First-principles data

With r2SCAN, we obtain for Dy1 Rb1 Te3 Zn1 (Cmcm) a formation energy of -1.3 eV per atom.
Calculations on Pd1 Sn2 (I4/mcm) with r2SCAN yield a bulk modulus of 92 GPa.